PBEsol predicts that a (2 1 1)-oriented cubic VW surface [Fd-3m] has an E_surf of 3.53 J/m².
r2SCAN+rVV10 predicts that the (131) surface of Mg3In4 [Cmmm] has an E_surf of 0.70 J/m².
r2SCAN+rVV10 predicts that the (10-1) surface of Sc3SiSe2 [C2/c] has an E_surf of 0.84 J/m².
r2SCAN+rVV10 gives a (1 1 1)-oriented tetragonal Zr15Ag2Hg2Sb surface [P42/m] an E_surf of 2.03 J/m².